Calculated properties

scalar-relativistic r2SCAN gives an isolated C⁰–Al⁰ atom pair (lowest-lying state found, rV(r)/(Z_1Z_2) in atomic units) (remark: not checked against measurements) a screening function of the repulsive pair potential at 0.07 Å of 0.633, a screening function of the repulsive pair potential at 0.1 Å of 0.537, a screening function of the repulsive pair potential at 0.125 Å of 0.472, a screening function of the repulsive pair potential at 0.15 Å of 0.418, a screening function of the repulsive pair potential at 0.2 Å of 0.338 and a screening function of the repulsive pair potential at 0.25 Å of 0.280.

r2SCAN meta-GGA predicts that Na on Ga's site in wurtzite GaN (P63mc) (net spin 2 μB at charge 0 and 1 μB at charge -1) (remark: such values missed their lab check) has an energy released on relaxing charge state 0 from the equilibrium geometry of charge state -1 to its own of 0.25 eV, a Huang–Rhys factor for lattice relaxation after the charge-state change -1 → 0, evaluated in charge state 0 of 5.0, an effective mode energy in charge state 0, one-dimensional 0/-1 configuration coordinate of 30 meV, an energy released on relaxing charge state -1 from the equilibrium geometry of charge state 0 to its own of 0.25 eV, a Huang–Rhys factor for lattice relaxation after the charge-state change 0 → -1, evaluated in charge state -1 of 4.9 and an effective mode energy in charge state -1, one-dimensional 0/-1 configuration coordinate of 34 meV.